According to rev-vdW-DF2//r2SCAN+rVV10, H2 adsorbed on a full inhibitor layer of butyltrihydroxysilane (bound by Si(nBu)(OH)3 → SiC4H11O3* + H*; 2.8 per nm²) on methylated a-SiO2 (SiOCH model) with 2.8 Si-CH3 and 1.4 OH per nm² (1.45 nm² surface unit cell) (remark: r2SCAN+rVV10 missed its lab check on layers' densities and losses; one patch of a glass that a learned potential made; the slab may have a lower form) has an energy change on adsorption of the intact molecule (negative if bound) of -0.10 eV.
At the transition-state theory on r2SCAN+rVV10 level, the reaction Ru(PhEt)(Et-chd) → RuC8H12* + C8H10* (Ru(PhEt)(Et-chd) = (1-ethyl-1,4-cyclohexadiene)(ethylbenzene)ruthenium) on bare Cu(111) surface (in-plane cell area 1.48 nm², pressure of the gas 10 Pa) (remark: this method missed its lab check on sticking probabilities; an approximate top, which may be no true saddle; with estimated vibrations) shows a log10 of the frequency factor for reaction of the adsorbed molecule in s⁻¹ at 250 °C of 12.7 and a lg(k/s⁻¹) for the reaction starting from the adsorbed state, 250 °C of 4.7.
At the rev-vdW-DF2//r2SCAN+rVV10 level, the reaction O-H* + HfCl4 → O-HfCl3* + HCl at a full inhibitor layer of butylphosphonic acid (bound by BuPO3H2 → PC4H10O3* + H*; 2.8 per nm²), less one molecule per cell, on wurtzite CoO(0001) with 5.7 bridging OH per nm² (a model of cobalt's native oxide) (1.40 nm² cell) (remark: not checked against measurements; from a constrained structure, not a true saddle; this method nearly closes the oxide's gap) shows a saddle-point energy relative to the isolated reactants of -1.25 eV, a barrier height measured from the adsorbed state of 1.42 eV and an E_TS(inhibited) − E_TS(uninhibited), each at its best site of 0.81 eV.
At the transition-state theory on r2SCAN+rVV10 level, H2O adsorbed on a full inhibitor layer of isopropanol (bound by iPrOH + OH* → C3H7O* + H2O; 5.0 per nm²) on a-HfO2 with a surface OH coverage of 6.7 per nm² (in-plane cell area 1.19 nm², pressure of the gas 10 Pa) (remark: this method missed its lab check on layers' densities and losses; one patch of a glass that a learned potential made) shows a log10 θ_mol,eq (fractional, non-reactive) at 250 °C of -5.0.
At the transition-state theory on rev-vdW-DF2//r2SCAN+rVV10 level, the reaction [C3H5O]* + Hf(NMe2)4 → NMe2* + [C3H5O]Hf(NMe2)3* (Hf(NMe2)4 = tetrakis(dimethylamido)hafnium) at a full inhibitor layer of acetone (bound by acetone → C3H5O* + ½ H2; 4.7 per nm²), less one molecule per cell, on bare W(110) surface (in-plane cell area 1.48 nm², pressure of the gas 10 Pa) (remark: not checked against measurements; an unconfirmed saddle; the product can fall back, so it assumes a further step that takes 1 s; with estimated vibrations) shows a log10 of the site-normalized net reaction rate in s⁻¹ at 150 °C, with competing channels neglected of -19.2, a log10 of the site-normalized net reaction rate in s⁻¹ at 250 °C, with competing channels neglected of -19.2 and a log10 of the site-normalized net reaction rate in s⁻¹ at 350 °C, with competing channels neglected of -19.3.
At the transition-state theory on optB88-vdW//r2SCAN+rVV10 level, MoCl5 adsorbed on a full inhibitor layer of benzoic acid (bound by PhCOOH → C7H5O2* + ½ H2; 5.6 per nm²), less one molecule per cell, on bare TiN(100) slab (in-plane cell area 1.78 nm², pressure of the gas 10 Pa) (remark: not checked against measurements; each molecule is taken to wait as the bound ion; the adsorbed precursor is ionized, so this holds only at about one per cell; with estimated vibrations) shows a log10 θ_mol,eq (fractional, non-reactive) at 400 °C of -0.3.
At the rev-vdW-DF2//r2SCAN+rVV10 level, the reaction O-H* + Mo(C6H6)2 → O-Mo(C6H6)(C6H6·H)* on amorphous MoO3 with 4.1 × 10¹⁴ OH/cm² (model of Mo native oxide) (1.46 nm² surface unit cell) (remark: r2SCAN+rVV10 missed its lab check on barriers; a higher saddle may lie on the way; a lower path may exist; a structure isn't fully relaxed; an unconfirmed saddle; one patch of a glass that a learned potential made) shows a barrier height measured from the adsorbed state of 1.19 eV and a saddle-point energy relative to the isolated reactants of -0.86 eV.
At the transition-state theory on r2SCAN+rVV10 level, the reaction Hf(NMe2)4 → C8H23HfN4* + H* (by C-H scission; Hf(NMe2)4 = tetrakis(dimethylamido)hafnium) at a full inhibitor layer of aniline (bound by aniline → C6H6N* + ½ H2; 3.3 per nm²), less one molecule per cell, on bare Ru(10-10) surface (in-plane cell area 0.92 nm², pressure of the gas 10 Pa) (remark: not checked against measurements; r2SCAN+rVV10's magnetism here may be an artefact; with estimated vibrations) shows a log10 of the rate constant of the reverse reaction in s⁻¹ at 250 °C of 5.5 and a log10 of the reaction probability per impingement at T = 250 °C of -3.1.